Na on Ga's site in β-Ga2O3 (C2/m) (octahedral Ga site, charge -2) was studied in r²SCAN, where its distance between Na and its nearest O neighbour equals 2.12 Å, its spring constant for stretching between sodium and the closest oxygen atom equals 4.6 eV/Å², its interatomic distance r(Na–O) to the 2nd through 3rd closest O atoms equals 2.20 Å, its k$_{stretch}$(Na–O) for the 2nd–3rd closest O atoms to Na equals 3.1 eV/Å², its distance between Na and its 4th closest O neighbour equals 2.22 Å and its k$_{stretch}$(Na–O) for the 4th nearest O equals 2.8 eV/Å².